Calculated properties

Calculations on SrZn2F6 (#12) with LDA yield a me* of 0.53 mₑ.
Calculations on YWO4 (#65) (-3% (001) biaxial strain, out-of-plane dimension fixed) with r2SCAN yield an average nearest-neighbor distance of 1.969 Å, a minimum first-shell distance around O of 1.860 Å and a maximum distance from O to its first-shell neighbors of 2.340 Å.
With MACE-MPA-0 (machine-learned potential), we obtain for Ir4P4Te3S (R3) (+3% biaxial strain in the (0001) plane, other dimensions held) a lowest zone-centre optic mode frequency (negative when imaginary) of 91.56 cm-1.
With r2SCAN+SOC, we obtain for Nb2GaP (#166) an average DOS within approximately ±0.2 eV of the Fermi level of 0.563 states/eV per atom and a mean Fermi speed of 4.308 10⁵ m/s.
Calculations on VWO2 (#166) with PBEsol yield a lowest zone-centre optic mode frequency (negative when imaginary) of 138.7 cm-1.
Calculations on Hf2PdSi2 (#71) (pressurized to 1.5 GPa) with HSEsol yield a mean atomic volume of 16 Å^3/atom.
Calculations on Cd3ZnO4 (#215) (+0.5% isotropic strain within the (110) plane) with MACE-MPA-0+D3(BJ) (machine-learned potential) yield a lowest zone-centre optic mode frequency (negative when imaginary) of 68.81 cm-1.
With r2SCAN, we obtain for Cs3Na3H4F2 (#38) a computed energy gap of 2.2 eV.